r²SCAN+D3(BJ)-ATM predicts that PdCs2H4 (No. 136) has a lowest optical phonon at the zone centre (negative if imaginary) of 34.06 cm⁻¹, a mean electronic relative permittivity of 2.830, a long-wavelength refractive index (mean over directions) of 1.682 and a birefringence (extraordinary less ordinary index) of 0.016. MACE-MPA-0+D3(BJ) (machine-learned potential) gives LaPtI (P-3m1) (+1.5% biaxial strain in the (0001) plane) a lowest optical phonon at the zone centre (negative if imaginary) of 35.55 cm⁻¹. DFT (r2SCAN) gives ZnRu3V2 (No. 123) (uniaxial strain ∥ [001]: -0.8%) a lowest optical phonon at the zone centre (negative if imaginary) of 120.0 cm⁻¹. DFT-PBEsol gives Na2KP (No. 59) (biaxial ε∥ = +1.5%, (001) plane) a lowest optical phonon at the zone centre (negative if imaginary) of 48.85 cm⁻¹. hybrid DFT (HSE06) predicts that ZnNi7 (No. 225) has a lowest optical phonon at the zone centre (negative if imaginary) of 125.8 cm⁻¹. HISS gives AlCu2BS4 (No. 82) (biaxial ε∥ = +1.6%, (001) plane) a lowest optical phonon at the zone centre (negative if imaginary) of 85.87 cm⁻¹. hybrid DFT (HSE06) gives LiTi2 (No. 139) a lowest optical phonon at the zone centre (negative if imaginary) of 127.0 cm⁻¹. SevenNet-0 (machine-learned potential) predicts that CuY2Ca (No. 123) has a lowest optical phonon at the zone centre (negative if imaginary) of 56.33 cm⁻¹. PET-OMat-S (machine-learned potential) gives CsCaP (P4/nmm) a lowest optical phonon at the zone centre (negative if imaginary) of 49.42 cm⁻¹. DFT (r2SCAN) predicts that InPdPtSc (No. 216) (biaxial ε∥ = -2.4%, (111) plane) has a lowest optical phonon at the zone centre (negative if imaginary) of 75.47 cm⁻¹. DFT (r2SCAN) gives Cu2MgBaP2 (No. 164) (biaxial ε∥ = +0.5%, (11-20) plane) a lowest optical phonon at the zone centre (negative if imaginary) of 83.82 cm⁻¹. rVV10 gives MoSnTe4 (No. 59) a lowest optical phonon at the zone centre (negative if imaginary) of 23.53 cm⁻¹. SevenNet-l3i5 (machine-learned potential) gives Y3Ru2In (P4/mmm) (+2% biaxial strain in the (110) plane, other dimensions held) a lowest optical phonon at the zone centre (negative if imaginary) of 41.15 cm⁻¹. DFT-PBEsol predicts that Zn6Ta2Sc (No. 191) has a lowest optical phonon at the zone centre (negative if imaginary) of 78.73 cm⁻¹. SevenNet-0 (machine-learned potential) predicts that Ti2Nb2CN2 (No. 44) has a lowest optical phonon at the zone centre (negative if imaginary) of 113.9 cm⁻¹. SevenNet-0 (machine-learned potential) predicts that PbMn3 (No. 63) has a lowest optical phonon at the zone centre (negative if imaginary) of 61.69 cm⁻¹. DFT-PBEsol predicts that Pd5Ti3 (No. 123) (+1.6% biaxial strain in (110), no Poisson relaxation) has a lowest optical phonon at the zone centre (negative if imaginary) of 61.36 cm⁻¹. DFT-PBEsol gives InHf3N (No. 47) a lowest optical phonon at the zone centre (negative if imaginary) of 90.34 cm⁻¹. DFT-PBEsol gives Sc2N (No. 164) (in the Sc2O lattice) a lowest optical phonon at the zone centre (negative if imaginary) of 221.0 cm⁻¹. DFT (LDA) gives ZrCo2Ge2 (No. 139) a lowest optical phonon at the zone centre (negative if imaginary) of 149.3 cm⁻¹. CHGNet 0.3.0 (machine-learned potential) predicts that EuMg2As2 (No. 164) (biaxial ε∥ = -0.5%, (0001) plane) has a lowest optical phonon at the zone centre (negative if imaginary) of 71.44 cm⁻¹. MACE-MPA-0 (machine-learned potential) predicts that AuCa2O2Br (No. 166) has a lowest optical phonon at the zone centre (negative if imaginary) of 61.12 cm⁻¹. DFT (r2SCAN) gives Li2Na2Cs4TeSe3 (No. 42) (P = 4.5 GPa) a lowest optical phonon at the zone centre (negative if imaginary) of 51.57 cm⁻¹. DFT (r2SCAN) gives HgMgNa2F6 (No. 146) (uniaxial strain ∥ [1-100]: -0.5%) a lowest optical phonon at the zone centre (negative if imaginary) of 104.7 cm⁻¹, a mean electronic relative permittivity of 2.213 and a long-wavelength refractive index (mean over directions) of 1.488. BEEF-vdW predicts that HfSe2Br2 (C2/m) has a lowest optical phonon at the zone centre (negative if imaginary) of 50.10 cm⁻¹. HSE03 predicts that Ga2Zn2LaBa (No. 164) has a lowest optical phonon at the zone centre (negative if imaginary) of 49.36 cm⁻¹. DFT-PBEsol predicts that chalcopyrite AgAlS2 (I-42d) (+2% uniaxial strain along [001]) has a lowest optical phonon at the zone centre (negative if imaginary) of 36.86 cm⁻¹, a mean electronic relative permittivity of 6.149, a long-wavelength refractive index (mean over directions) of 2.480 and a birefringence (extraordinary less ordinary index) of -0.046. Experiment gives unstrained AgAlS2 (chalcopyrite, I-42d) a refractive index of 2.3. hybrid DFT (HSE06) predicts that Y3SbBi2 (No. 164) has a lowest optical phonon at the zone centre (negative if imaginary) of 70.07 cm⁻¹. hybrid DFT (HSE06) predicts that Al4NiSi (No. 123) has a lowest optical phonon at the zone centre (negative if imaginary) of 173.9 cm⁻¹. HSE06+D3 gives ZrSe2Cl2 (P-1) a lowest optical phonon at the zone centre (negative if imaginary) of 62.28 cm⁻¹. Stillinger-Weber (force field) gives ZnS (No. 160) (+4.5% biaxial strain in (0001), no Poisson relaxation) a lowest optical phonon at the zone centre (negative if imaginary) of 54.68 cm⁻¹. DFT (LDA) gives PbSiGe2 (No. 12) a lowest optical phonon at the zone centre (negative if imaginary) of 36.32 cm⁻¹.